Computed values

transition-state theory on r²SCAN+rVV10 predicts that (dimethylamino)trimethylsilane adsorbed on amorphous SiO2 with 4.1 Si-CH3 groups/nm² (1.45 nm² cell) (remark: not checked against measurements; one patch of a glass that a learned potential made; the slab may have a lower form) has a Arrhenius activation energy of molecular desorption (250 °C) of 0.50 eV, a log10 of the prefactor of molecular desorption in s⁻¹ (250 °C) of 17.2, a log10 of the rate constant of molecular desorption in s⁻¹ (150 °C) of 11.2 and a log10 of the rate constant of molecular desorption in s⁻¹ (250 °C) of 12.4.